Calculated properties

Q: What does r²SCAN+rVV10 give for Fe(Mn) in cubic FrMnF₃ in Pm3̄m, #221 (1/6 substitution)?
A: The net spin moment of the cell is 1 μB and the largest spin moment on one atom is 4.442 μB.

Q: What does r2SCAN meta-GGA give for Zn4CdS3Se2 in Immm?
A: The density of states within about 0.4 eV of the Fermi level is 0.209 states/eV per atom.

Task: estimate the r2SCAN meta-GGA result for tetragonal FeRhAl₂ in P4/mmm, #123.
Answer: net moment 0.09 μB per atom

Q: What does MACE-MPA-0 (machine-learned potential) give for neutral V(Sc) in tetragonal ScPt₅Pd₂ in I4/mmm, #139 (32-site supercell, all Δμ = 0 relative to the elemental phases)?
A: The defect formation energy is 5.03 eV.